Computed values

orthorhombic NiCo3O4 in No. 31 / r²SCAN+U / volume 12 Å³/atom
monoclinic LiCrGe2O6 in No. 15 / r²SCAN+U / calculated band gap 3.4 eV
orthorhombic MgInI4 in No. 16 / r²SCAN+rVV10 / net magnetic moment 0.0 μB/atom
tetragonal CuInSiS4 in No. 82 / DFT (r2SCAN) / bulk modulus 47 GPa
Li2LaBiI6 in P21/m / DFT (r2SCAN) / net magnetic moment 0.0 μB/atom
trigonal BaFe4O7 in No. 163 / r²SCAN linear response / magnon bandwidth by linear response 177 meV / Curie-Weiss temperature by linear response -1257 K / magnon speed by linear response 41.3 km/s
orthorhombic La2Rh in No. 62 / DFT-PBE / net magnetic moment 0.0 μB/atom
trigonal BaCaSiO4 in No. 156 / DFT (r2SCAN) / density 4.39 g/cm³ / energy above competing phases 47 meV/atom / cohesive energy 6.13 eV/atom
Ti4O5 in I4/m, compare: mixture / RPBE / volume in RPBE 10.45 Å³ per atom / formation energy in RPBE -2.497 eV per atom
rhombohedral ZrAl3C3 in No. 160 / DFT (r2SCAN) / bulk modulus 191 GPa
orthorhombic TaRu2 in No. 71 / DFT (r2SCAN) / shear modulus 76 GPa / Young's modulus 208 GPa
monoclinic U3O5F2 in No. 12 / DFT (r2SCAN) / largest atomic moment 1.71 μB